With PBEsol on HSE06 geometries, we obtain for the B_Ga–v_Ga pair in GaN (gallium nitride) (charge 0, spin 3/2, about C1 symmetry, nucleus: Ga with 4 N at 1.92 to 1.99 Å, 3.62 Å from the atom with the most spin) a ⁶⁹Ga nuclear quadrupole coupling eQV_zz/h of 15.6 MHz and a site spin magnetisation (Voronoi-cell integration) of -0.002 electrons.
With DD-PBE0 on HSE06 geometries, we obtain for N on O's site next to N on O's site in β-Ga2O3 in C2/m (charge +1, spin 1/2, on the O site with 3 Ga at a mean 1.87 Å and the O site with 3 Ga at a mean 1.87 Å, about C2h symmetry, nucleus: Ga with 6 O at 1.91 to 2.12 Å, 4.35 Å from the atom with the most spin, mean of 4 alike) (remark: this charge is never the stable one) a ⁶⁹Ga nuclear quadrupole coupling eQV_zz/h of 14.6 MHz and a site spin magnetisation (Voronoi-cell integration) of 0.000 electrons.